compound, space group, case, theory, result
tetragonal KNbO3, "P4mm, #99", "+5.4% shear, axes [110] and [001]", DFT-HSE06, computed direct band gap 4.447 eV; E_strain 7.958 meV atom⁻¹; τ 4.370 GPa
tetragonal Ag4SeF2, "I4/mmm, #139", -, rev-vdW-DF2, mean atomic volume 20.9 A^3/atom